Calculated properties

crystal	symmetry	theory	result
MnLaN3	#2	r²SCAN	magnitude of e²qQ/h at the Mn site 47.0 MHz; highest ν_NQR(Mn) 13.8 MHz
CrNiTeO6	#163	r2SCAN+U	magnitude of e²qQ/h at the Cr site 34.6 MHz; highest ν_NQR(Cr) 17.3 MHz; principal EFG component Vzz at the Te site 4.06 ×10²¹ V/m²; quadrupole asymmetry parameter for tellurium 0.00; principal EFG component Vzz at the O site -9.19 ×10²¹ V/m²; quadrupole asymmetry parameter for oxygen 0.97